| crystal | space group | system | theory | remark | result |
|---|---|---|---|---|---|
| zincblende GaAs | - | C–In defect pair (CAs–InGa) | HSE | - | binding energy ((C_{As}-In_{Ga})⁻ from C_{As}⁻ + In_{Ga}⁰, positive means attraction) 0.11 eV |
| CeRu₂Si₂(101) | I4/mmm | top layer half a plane of Ce, then Ru | r²SCAN | - | displacement of surface cerium atoms away from the middle of the slab -0.28 Å |
| Sr₂ZnS₃ | Pnma | Li substitutional on Sr (LiSr), multiplicity 4, Wyckoff letter c, fractional position 0.24, 0.25, 0.96 | r2SCAN with HSE06 band edges | further charges may be stable | 300 K emission peak width (FWHM) for capture of a CBM electron by the 0 charge state 0.45 eV |
| HfSiO₄ | I4₁/amd | vacancy–H defect pair (Vac_{Hf}–Hᵢ) | PBE0 | the host may rearrange around v_Hf–H_i(+2); the host may rearrange around v_Hf–H_i(+1) | E(2+/+) - E_VBM 1.03 eV |
| MgHg₂Se₃ | Imm2 | - | r2SCAN+rVV10 with HSE06 band edges | - | p-type Fermi-level pinning energy relative to the valence band maximum 0.07 eV; n-type doping limit below the CBM -0.50 eV |
| BN₀.₉₆₄As₀.₀₃₆ | P6₃/mmc | random substitutional alloy | r2SCAN+rVV10 | The cell didn't keep the structure that is given, since its atoms moved up to 1.1 Å from their sites and the atoms of one kind of site moved 0.17 Å together, so its values are those of a distorted form | ΔE_f -1.30 eV/atom |
| Hg₃CdBr₈ | R3̄m | - | r2SCAN+rVV10 | - | ΔE_f -0.65 eV/atom |
| KPr(SO4)2 | P-1 | (010) surface, ending in O over O and K, from the bulk band edges | HSE | 4f levels left out | IP 8.44 eV |
| Bi₂O₂(SeO₄) | Ccce | self-trapped hole (STH) | r²SCAN | - | E_ST 0.65 eV; level energy relative to the VBM (E − E_VBM) 2.21 eV; lattice deformation energy 1.56 eV |
| HgCdTe₂(301̄) | Cm | top layer half a plane of HgCdTe₂, then HgCdTe₂, from the bulk band edges | r2SCAN+rVV10 | - | IP 5.36 eV |
| alpha-Al₂O₃ | R3̄c | Ca–Ca defect pair (CaAl–CaAl) | PBE0 | the host may rearrange around Ca_Al–Ca_Al(+1) | E(+/0) - E_VBM 1.09 eV |
| Pd5Se | C2/m | (010) surface, ending in Pd5Se over Pd5Se | r²SCAN | - | mean in-plane tensile surface stress 2.1 N/m |